| Compound | Space group | System | Functional | Remark | Result |
|---|---|---|---|---|---|
| clean amorphous InGaZnO4 surface | - | O atom (bonded to H and C, and to Zn of the surface; donating an H bond to O) of intact adsorbed EtOH, areal coverage of 0.86 per square nanometer | PBEsol ΔSCF on r²SCAN+rVV10 geometries | not checked against measurements; one small patch, and a learned potential made the glass | core-level O 1s binding-energy shift (relative to O bonded to H and C in gaseous EtOH) 0.04 eV |
| one iron atom on a suspended hexagonal BN single layer containing a double vacancy | - | adsorption minimum, periodically repeated 70-atom sheet | HSE06+rVV10 on r²SCAN+rVV10 geometries | - | highest filled level relative to the vacuum (on the atom's side) -5.96 eV; lowest empty level relative to the vacuum (on the atom's side) -2.96 eV |
| CH adsorbed on Ru(10-15) | - | - | rev-vdW-DF2 | this method missed its lab check | formation energy (against CH4(g) and H2(g)) 0.40 eV |
| gaseous RuOF | - | name: fluorooxoruthenium | B2GP-PLYP-D3(BJ)//ωB97X-D3(BJ) | not checked against measurements; a ground state's spin is unsure; spin-contaminated | vertical ionization energy 8.88 eV; adiabatic ionization energy 8.93 eV; vertical electron affinity 1.94 eV; adiabatic electron affinity 1.88 eV; anion vertical detachment energy 3.34 eV |
| substitutional Sb at the Ti site 1.3 Å below the Al-terminated Al3Ti(110) surface | - | Sb displaced from the lattice site after relaxation | rev-vdW-DF2 | - | height of Sb above the clean surface's top atoms 0.62 Å; displacement of Sb from the lattice site 1.87 Å; distance from Sb to the nearest Al 2.87 Å; Bader charge of Sb -0.87 e; largest displacement of a host atom 0.36 Å |
| pristine iridium (111) substrate | - | Cl atom (bonded to 3 Ir of the surface) of reacted SiCl2 (split into ClSi (on Ir) and Cl (on Ir)), areal coverage of 0.98 per square nanometer | r²SCAN on r²SCAN+rVV10 geometries | other products may be lower | Bader charge of Cl (ground state) -0.35 e; Bader charge of Cl (with the core hole, counting its charge) 0.01 e; adsorbate's gain of Bader electrons with the core hole (which overstates the charge transfer) 0.66 |
| BuPO3H2 adsorbed on bare Cu(111) | - | undissociated, 0.67 molecules/nm² | r²SCAN+rVV10 | this method missed its lab check | adsorption energy (negative if bound) -1.35 eV |
| methyl-functionalized amorphous SiO2 (model of SiOCH) with 2.8 Si-CH3/nm² and 1.4 OH/nm² | - | reaction Ru(tmm)(CO)3 → Ru(tmm)(CO)2* + CO (Ru(tmm)(CO)3 = tricarbonyl(trimethylenemethane)ruthenium) at a full inhibitor layer of octylphosphonic acid (bound by OctPO3H2 + OH* → PC8H18O3* + H2O; 0.7 per nm²), 1.45 nm² surface unit cell | ωB97M-V//r²SCAN+rVV10 | not checked against measurements; a spectator ligand has slipped on or left its metal; from a constrained structure, not a true saddle; one patch of a glass that a learned potential made; the constraint may raise the top; the slab may have a lower form; the true top may be higher | transition-state energy (relative to the separated reactants) 1.47 eV; activation barrier (from the adsorbed state) 2.17 eV; shift of the transition-state energy by the inhibitor (inhibited less uninhibited surface, each at its best site) 0.36 eV |
| elementary step SiHCl2* + * → SiCl2* + H* on TaSi2(10-12) with Si termination | - | - | harmonic transition-state theory on rev-vdW-DF2 | this method missed its lab check on barriers | log10 of the forward rate constant in s⁻¹ (200 °C) 11.6; log10 of the forward rate constant in s⁻¹ (300 °C) 11.9; log10 of the forward rate constant in s⁻¹ (400 °C) 12.1; log10 of the backward rate constant in s⁻¹ (300 °C, per site at unit coverages) 10.5 |
| vacuum-separated HfO2 (001) slab containing 4 cation layers and constructed from the monoclinic structure (space group P21/c) | - | 2 F in place of one O, substitution density 2 per 26 Å² on each surface | HSE06 on r²SCAN+rVV10 geometries | this method missed its lab check; the k-mesh can miss a band edge | ionisation energy (from the bulk band edge, mean of both faces) 10.36 eV |
| dimerized Si(100) slab (2×1 reconstruction, one terminal H per dimer atom) | - | band of the Si-H stretch of SiH bonded to three Si (one mode per cell) at the reacting site before the step Si-H* + Hf(NEtMe)4 → Si-NEtMe* + HfH(NEtMe)3, 1.2 nm² supercell | GGA-PBEsol | - | harmonic wavenumber 2095 cm-1 |
| Mo(110)/wz-Al0.67Sc0.33N(0001)/Mo(110) heterostructure under short-circuit conditions | - | 8 cation planes thick, ordered alloy with zigzag chains of the rarer cation, bcc Mo strained to fit the film, abrupt single-domain model, with 2/3 N added for each outermost cation at its top interface | PBEsol on r²SCAN+rVV10 geometries | not checked against measurements; an electrode reconstructed | difference between the polarities in the two interfaces' mean electron barrier (polarized up minus down) -0.19 eV; energy difference between the polarities (polarized up minus down) -1.37 J/m² |
| isolated O⁰–Sn⁰ atom pair | - | lowest state found, E(AB) − E(A) − E(B) | scalar-relativistic MP2 | not checked against measurements | interaction energy (0.5 Å apart) 820.0 eV; interaction energy (0.6 Å apart) 458.0 eV; interaction energy (0.7 Å apart) 268.0 eV; interaction energy (0.8 Å apart) 163.2 eV; interaction energy (0.9 Å apart) 102.3 eV; interaction energy (1 Å apart) 64.04 eV |
| non-crystalline In–Ga–Zn oxide with [In]:[Ga]:[Zn] = 1:3:2 | - | Ga atom (bonded to 4 O; 3.56 Å from the defect) (the higher in coupling of 2 such) at an O vacancy holding one H (charge -1; as H on metal; the missing O was bonded to 3 Ga; nearest metals Ga at 1.6 Å, Ga at 1.8 Å, Ga at 2.1 Å, Ga at 3.4 Å and Ga at 3.6 Å) | LAK on r²SCAN geometries | such values missed their lab check; a learned potential made the glass; metals trap two of the electrons, and in HSE06 such forms are almost never as stable as charge +1 | quadrupole coupling C_Q of ⁷¹Ga 15.3 MHz |
| I loss from CH3I* to give CH3* and I* on the Si-terminated (210) facet of TiSi (axis convention b < c < a) | - | - | harmonic transition-state theory on RPBE//rev-vdW-DF2 | - | log10 of the forward rate constant in s⁻¹ (200 °C) 2.6; log10 of the forward rate constant in s⁻¹ (300 °C) 4.3; log10 of the forward rate constant in s⁻¹ (400 °C) 5.5; log10 of the backward rate constant in s⁻¹ (300 °C, per site at unit coverages) 0.5; log10 of the reaction probability per collision from the gas (300 °C) -8.6 |
| β-Si3N4 | P63/m, #176 | P at the N position, charge -1, spin 1/2, on the N site with 3 Si at a mean 1.74 Å, about C1 symmetry, nucleus: Si with 4 N at 1.70 to 1.74 Å, 3.19 Å from the atom with the most spin | HSE | this charge is never the stable one; the isotropic part lacks core polarization | isotropic ²⁹Si hyperfine coupling a -121 MHz; axial ²⁹Si hyperfine coupling b (A∥ = a + 2b) -6.94 MHz |